Calculated properties

[r2SCAN meta-GGA] Zr_Ru substitutional defect in amorphous Ru80P20, mean value over the sites sampled (remark: not checked against measurements; a learned potential made the glass; other atoms move most in some hops; some hops end in hardly any well; only 2 sites gave a value; sites were chosen for an easy hop of the host's atom): migration energy for exchange with a neighbouring Ru vacancy = 0.51 eV
[r2SCAN meta-GGA] alpha-quartz SiO2 (P3221), S on O's site next to S on O's site, in its lowest form at each charge (remark: not checked against measurements): minimum principal component of the elastic dipole tensor for q = 0 (positive = expansive) = 5.1 eV, second-largest principal component of the elastic dipole tensor for charge state 0 (positive if the defect expands the lattice) = 8.3 eV, P1 in the 0 charge state (elastic dipole principal values ordered P1 ≥ P2 ≥ P3, positive for dilatation of the crystal) = 14.4 eV
[HSE06-D3(BJ)//r²SCAN+rVV10] bare zinc-blende ZnS(110), etch step (*Cl)(*SH)2ZnCl → the surface without it + ZnCl2(g) (ZnCl2 leaving; once the site has reacted with 2 HCl), 1.22 nm² cell (remark: not checked against measurements; no saddle was found): activation barrier = 1.32 eV
[LAK on r²SCAN geometries] amorphous mixed oxide of indium, gallium and zinc in the atomic proportions 1:2:1, Zn atom (bonded to 4 O; 3.50 Å from the defect) at interstitial H (charge -1; as H on metal; nearest metals Ga at 1.7 Å, In at 2.1 Å, Zn at 3.5 Å, Ga at 3.6 Å and Ga at 3.8 Å) (remark: such values missed their lab check; a learned potential made the glass; usually not the lowest form at this charge; includes a lasting rearrangement of the glass): ⁶⁷Zn quadrupolar coupling constant C_Q = 23.6 MHz